| compound | symmetry | theory | RPA energy with respect to decomposition products [meV per atom] |
|---|---|---|---|
| Tl2Cu2HfS4 | C2/m | the RPA on the rivals' mixture (on r²SCAN's orbitals) | 10 |
| tetragonal ordered Hf0.2Zr0.8N | I4/m | the RPA on the rivals' mixture (on r²SCAN's orbitals) | 27 |
| rhombohedral ordered Hf0.75Ti0.25N | R-3m | the RPA on the rivals' mixture (on r²SCAN's orbitals) | 28 |
| HgZn2Se3 | Cc | the RPA on the rivals' mixture (on r²SCAN's orbitals) | 13 |